Calculated properties

Task: estimate the r2SCAN result for the tungsten-carbon pair (W<sub>Hf</sub>–C<sub>O</sub>) in ZrHfO<sub>4</sub> (space group Pc, no. 7) (alloy with ordered site occupancies, energetically preferred defect structure taken separately for each charge) (remark: not checked against measurements).
Answer: defect relaxation volume in charge state -2 at E<sub>F</sub> = E<sub>VBM</sub> 7.5 Å3, relaxation volume for q = -2, E<sub>F</sub> at the CBM 3.3 Å3, slope of defect formation energy vs. (001) biaxial tensile strain, charge state -2, Fermi level at VBM -118 meV/% and dE_f/dε (uniaxial stress ∥ [100], tensile ε > 0, q = -2, E<sub>F</sub> = E<sub>VBM</sub>) -7 meV/%

Q: What does DD-r2SCAN give for a sulfur dopant on an oxygen site (S<sub>O</sub>) in corundum (Al<sub>2</sub>O<sub>3</sub>) (ground-state structure at each charge state q) (remark: not checked against measurements)?
A: The relaxation volume in charge state 0 is 13.6 Å3, the strain derivative of the formation energy in charge state 0 under tensile biaxial strain in the (001) plane is -372 meV/%, the strain derivative of the defect formation energy for uniaxial stress along [100] (tensile strain positive), charge state 0, minimum over defect orientations is -132 meV/% and the dE_f/dε for uniaxial stress ∥ [100] (ε > 0 in tension, q = 0, max. over orientations) is -130 meV/%.

Q: What does r2SCAN give for the vacancy-carbon pair (Vac<sub>Os</sub>–C<sub>i</sub>) in cubic AlOs (space group Pm-3m, no. 221)?
A: The ΔV<sub>rel</sub>, 216-site supercell is 7.2 Å3, the distance from the point-defect atom to the closest aluminum atom is 1.92 angstrom, the distance from the C defect atom to the center of the vacant site is 2.25 angstrom and the Q<sub>Bader</sub>(C), defect atom is -1.59 e.

Task: estimate the r2SCAN result for the copper-lutetium pair (Cu<sub>i</sub>–Lu<sub>Hf</sub>) in monoclinic HfO<sub>2</sub> (space group P2<sub>1</sub>/c, no. 14) (ground-state structure at each charge state q) (remark: not checked against measurements).
Answer: defect relaxation volume in charge state +1 at E<sub>F</sub> = E<sub>VBM</sub> 11.6 Å3 and relaxation volume for q = +1, E<sub>F</sub> at the CBM 12.4 Å3

Q: What does HSE06 give for S on O's site next to a vacancy of O in MgO (space group Fm-3m) (in the lowest form on its migration path) (remark: not checked against measurements)?
A: The defect relaxation volume in charge state +2 at E<sub>F</sub> = E<sub>VBM</sub> is 22.4 Å3 and the relaxation volume for q = +2, E<sub>F</sub> at the CBM is 43.0 Å3.

Q: What does HSE06 give for the tellurium-antimony pair (Te<sub>Si</sub>–Sb<sub>Si</sub>) in diamond cubic Si (space group Fd-3m, no. 227) (ground-state structure at each charge state q)?
A: The relaxation volume in charge state 0 is 21.6 Å3, the strain derivative of the formation energy in charge state 0 under tensile biaxial strain in the (001) plane is -166 meV/%, the strain derivative of the defect formation energy for uniaxial stress along [110] (tensile strain positive), charge state 0, minimum over defect orientations is -93 meV/% and the dE_f/dε for uniaxial stress ∥ [110] (ε > 0 in tension, q = 0, max. over orientations) is -62 meV/%.

Task: estimate the r2SCAN result for a platinum dopant on an indium site (Pt<sub>In</sub>) in zinc blende InP (ground-state structure at each charge state q) (remark: the spin is unsure).
Answer: defect relaxation volume in charge state -1 at E<sub>F</sub> = E<sub>VBM</sub> -14.1 Å3, relaxation volume for q = -1, E<sub>F</sub> at the CBM -27.8 Å3, lower bound over defect orientations of the formation energy change per unit tensile biaxial strain in the (001) plane, charge -1, Fermi level at VBM 17 meV/%, biaxial strain coefficient of the defect formation energy ((001) plane, tensile positive), highest value over all orientations, charge state -1, Fermi energy at the valence-band edge 73 meV/%, strain sensitivity of the defect formation energy under [110] uniaxial tensile stress, signed minimum over orientations (q = -1, Fermi level at VBM) -24 meV/% and max. dE_f/dε over orientations (uniaxial stress ∥ [110], tensile ε > 0, q = -1, E<sub>F</sub> = E<sub>VBM</sub>) 41 meV/%

Task: estimate the HSE06 result for the sulfur-cadmium pair (S<sub>N</sub>–Cd<sub>Ga</sub>) in α-GaN (ground-state structure at each charge state q) (remark: not checked against measurements).
Answer: defect relaxation volume in charge state +1 at E<sub>F</sub> = E<sub>VBM</sub> 20.4 Å3, relaxation volume for q = +1, E<sub>F</sub> at the CBM 26.5 Å3, slope of defect formation energy vs. (001) biaxial tensile strain, charge state +1, Fermi level at VBM -362 meV/%, strain sensitivity of the defect formation energy under [100] uniaxial tensile stress, signed minimum over orientations (q = +1, Fermi level at VBM) -144 meV/% and max. dE_f/dε over orientations (uniaxial stress ∥ [100], tensile ε > 0, q = +1, E<sub>F</sub> = E<sub>VBM</sub>) -99 meV/%